Calculations on C11H9F2NO2 [P-1] with r2SCAN+rVV10 yield a b-axis hole effective mass of 1.9 mₑ and a hole effective mass at 8° from the normal to the bc plane of 7.7 mₑ.

Calculations on Ba2NCl [R3m] with r2SCAN+rVV10 yield a m<sub>h</sub>* (ab plane) of 4.9 mₑ and a hole mass parallel to the c-axis of 44 mₑ.

With r2SCAN+rVV10, we obtain for C19H18FNO [P21] an effective hole mass along a direction 2° from the a axis of 23 mₑ and a b-axis hole effective mass of 27 mₑ.

Calculations on TiMo(PO<sub>4</sub>)<sub>3</sub> [R3c] with r2SCAN+U yield a hole mass parallel to the c-axis of 36 mₑ.

With r2SCAN+U, we obtain for Cu<sub>2</sub>FeScO<sub>4</sub> [P-3m1] a m<sub>h</sub>* (ab plane) of 2.7 mₑ and a hole mass parallel to the c-axis of 32 mₑ.

Calculations on Rb<sub>2</sub>KPaSe<sub>4</sub> [P2/m] with r2SCAN+rVV10 yield a b-axis hole effective mass of 1.1 mₑ, a hole mass 9° off the ab-plane normal of 1.3 mₑ and an effective hole mass along a direction 9° from the a axis of 1.8 mₑ.

With r2SCAN+rVV10, we obtain for C<sub>13</sub>H<sub>14</sub>Cl<sub>2</sub>N<sub>2</sub>O<sub>2</sub>RuS [P-1] a hole mass along an axis tilted 3° from [110] of 36 mₑ.

With r2SCAN+rVV10, we obtain for Cs<sub>4</sub>NiAs<sub>2</sub> [R-3m] a m<sub>h</sub>* (ab plane) of 4.2 mₑ and a hole mass parallel to the c-axis of 3.2 mₑ.